| Formula | Case | Theory | Remark | Calculated HOMO–LUMO gap of the transition-state cell at Γ [eV] | Calculated supercell band gap at Γ in the product state [eV] |
|---|---|---|---|---|---|
| a-SiOCN (11 at.% H, Si₄₀O₄₀N₁₈C₁₀H₁₄ supercell) | reaction Si-O + H2S → Si-SH + H-O of one molecule with one Si-O bond, one representative bond, r = 1.61 Å, attacked atom Si (neighbors O ×2, N ×1, C ×1), leaving atom O (neighbors Si ×2, bond angle 152°) | PBE0-D3(BJ) on r2SCAN+rVV10 geometries | the glass is a bond-switching model; the attacked bond doesn't fully break | 5.57 | 5.47 |